When BiYO3 (bismuth yttrium oxide) [R-3] is calculated with rVV10, the E_form is -2.54 eV per atom. We ran OFR2 on NbNi2Si2 (niobium nickel silicide) [I4/mmm] and found that its E_form is -0.58 eV per atom. We ran SevenNet-0 (machine-learned potential) on NbPt2 [Cmcm] and found that its E_form is -0.68 eV per atom. We ran r2SCAN on intermetallic Ta3W6Ti2Nb [Immm] and found that its E_form is -0.02 eV per atom.